Calculated properties

Compound; Symmetry; Case; Theory; Remark; Result
orthorhombic Sc4Ru3Pd; Cmmm, no. 65; -; r2SCAN; -; DOS within ~0.2 eV of E_F 0.483 states/eV per atom
TiZr3Rh4; Pmmm; on the lattice of TiZr3Co4; r2SCAN; -; DOS within ~0.2 eV of E_F 0.808 states/eV per atom
cubic Y3Tl; Pm-3m, no. 221; biaxial ε_∥ = +0.75%, (111) plane; TPSS; -; "DOS within ~0.2 eV of E_F 1.499 states/eV per atom; mean Fermi speed 2.273 10⁵ m/s; strain energy 0.998 meV atom⁻¹; mean in-plane normal stress in the tension-positive convention 0.740 GPa"
Nb4Mn3Fe; Pmmm; +1.6% biaxial strain in the (010) plane; r2SCAN; -; "DOS within ~0.2 eV of E_F 0.532 states/eV per atom; spin polarization near the Fermi level 43.12 %; largest local magnetic moment (spin contribution) 1.680 μ_B"
tetragonal Ti3Cr2; I4/mmm, no. 139; -; r2SCAN; -; DOS within ~0.2 eV of E_F 1.509 states/eV per atom
monoclinic Ta2CdBr6; C2/m, no. 12; -; rev-vdW-DF2; -; DOS within ~0.2 eV of E_F 0.357 states/eV per atom
Mg4Pd3In; P4/mmm; +1.2% uniaxial strain along [001]; rSCAN; -; DOS within ~0.2 eV of E_F 0.314 states/eV per atom
monoclinic Ag4Au5Zn; P2/m, no. 10; -; r2SCAN+SOC; -; DOS within ~0.2 eV of E_F 0.269 states/eV per atom
tetragonal LuNiGa5; P4/mmm, no. 123; -; WC; -; DOS within ~0.2 eV of E_F 0.370 states/eV per atom
rhombohedral La4Ag2PbGa; R-3m, no. 166; ε_[11-20] = +3.6%, uniaxial; optB88-vdW; -; DOS within ~0.2 eV of E_F 0.957 states/eV per atom
orthorhombic ScGe2; Cmcm, no. 63; biaxial ε_∥ = -0.8%, (001) plane; r2SCAN; -; "DOS within ~0.2 eV of E_F 0.368 states/eV per atom; strain energy 1.156 meV atom⁻¹; mean in-plane normal stress in the tension-positive convention -1.343 GPa"
tetragonal Cu2AuGaSe4; I-42m, no. 121; biaxial ε_∥ = +2%, (100) plane; PBEsol; doubtful: the average over energy may be far from the value at the Fermi level itself, and can even change the other way; DOS within ~0.2 eV of E_F 0.582 states/eV per atom
HfZr4N5; I4/mmm; -; AM05; -; DOS within ~0.2 eV of E_F 0.327 states/eV per atom
HfNiAgAl; F-43m; -; r2SCAN; -; "DOS within ~0.2 eV of E_F 0.457 states/eV per atom; mean Fermi speed 3.318 10⁵ m/s"
Ni2AgPt4; Imm2; -; r2SCAN; -; "DOS within ~0.2 eV of E_F 0.819 states/eV per atom; spin polarization near the Fermi level -49.32 %; largest local magnetic moment (spin contribution) 0.987 μ_B"
orthorhombic Ga4N2AsSb; Pmm2, no. 25; -; r2SCAN; -; DOS within ~0.2 eV of E_F 0.175 states/eV per atom
SrCaNi2Al6; Amm2; -; LDA; -; DOS within ~0.2 eV of E_F 0.506 states/eV per atom
Ti2MoGe2Si4; C222; +1.5% biaxial strain in the (100) plane; LAK; -; DOS within ~0.2 eV of E_F 0.295 states/eV per atom
MgYNi4; F-43m; +2% uniaxial strain along [110]; LDA; -; DOS within ~0.2 eV of E_F 0.874 states/eV per atom
Ir3Pt5; P4/mmm; -; HSE06; doubtful; DOS within ~0.2 eV of E_F 0.920 states/eV per atom
monoclinic NiPd5; C2/m, no. 12; -; r2SCAN; doubtful; "DOS within ~0.2 eV of E_F 1.260 states/eV per atom; spin polarization near the Fermi level -73.44 %"
tetragonal Sc4ZrNi5; P4/mmm, no. 123; [001], [100] shear strain component = +3%; r2SCAN; -; "DOS within ~0.2 eV of E_F 0.750 states/eV per atom; strain energy 2.322 meV atom⁻¹; σ_shear 1.514 GPa"
orthorhombic ScCuAlSn; Pmmm, no. 47; -; r2SCAN; -; "DOS within ~0.2 eV of E_F 0.300 states/eV per atom; mean Fermi speed 7.809 10⁵ m/s; Hill-averaged shear modulus G_H 58.87 GPa; Hill Young's modulus E_H 145.5 GPa; VRH Poisson's ratio 0.236; speed of sound (longitudinal, polycrystalline) 5.356 km s⁻¹"
MgSi12; -; sheet; PBEsol; doubtful; DOS within ~0.2 eV of E_F 0.366 states/eV per atom
beta-Nb2C; P-31m; at 9 GPa; MS2; -; DOS within ~0.2 eV of E_F 0.402 states/eV per atom
monoclinic CuIrBr6; C2/m, no. 12; -; optPBE-vdW; -; "DOS within ~0.2 eV of E_F 0.825 states/eV per atom; spin polarization near the Fermi level 7.25 %; largest local magnetic moment (spin contribution) 0.246 μ_B"
cubic IrCo3; Pm-3m, no. 221; using the IrPd3 cell parameters; r2SCAN+SOC; doubtful; DOS within ~0.2 eV of E_F 0.862 states/eV per atom
monoclinic Ni4SiGe3; Pm, no. 6; biaxial ε_∥ = +3%, (010) plane; LDA; -; "DOS within ~0.2 eV of E_F 0.295 states/eV per atom; mean in-plane normal stress in the tension-positive convention 3.157 GPa"
hexagonal Mn4CuC2As; P-6m2, no. 187; -; BEEF-vdW; -; "DOS within ~0.2 eV of E_F 0.490 states/eV per atom; spin polarization near the Fermi level -43.33 %; largest local magnetic moment (spin contribution) 2.397 μ_B"
orthorhombic Hf3PN; Cmcm, no. 63; -; HSE06; -; DOS within ~0.2 eV of E_F 0.209 states/eV per atom
monoclinic Hf3Ta2Co2; C2/m, no. 12; P = 8 GPa; r2SCAN; -; DOS within ~0.2 eV of E_F 0.725 states/eV per atom
hexagonal Y3RuPb3Ge2; P-62m, no. 189; -; PBEsol; -; "DOS within ~0.2 eV of E_F 0.495 states/eV per atom; elastic tensor component C11 90.19 GPa; elastic tensor component C12 97.71 GPa; elastic tensor component C13 50.58 GPa; elastic tensor component C33 133.5 GPa; elastic tensor component C44 28.14 GPa"